[RPBE on rescaled rev-vdW-DF2 geometries] atomic F overlayer on PtSi(011) with Si termination, lattice parameters b < a < c, 5.1 F atoms per nm² (remark: the same calculation in rev-vdW-DF2 missed its lab check on pure metals): reaction energy per F atom for HF(g) → F* + ½ H2(g), negative if exothermic = -1.66 eV